When VOCl₃ adsorbed on α-cristobalite SiO₂(101) with 4.9 × 10¹⁴ single silanols per cm² (coverage 0.61 per nm², intact) is calculated with r2SCAN+rVV10, the length of the shortest adsorbate-to-surface V-O bond is 2.25 Å, the shortest hydrogen bond donated by surface O-H groups, H···O distance is 2.11 Å, the maximum adsorption-induced V–Cl bond length change is 0.081 Å and the maximum adsorption-induced V–O bond length change is 0.009 Å.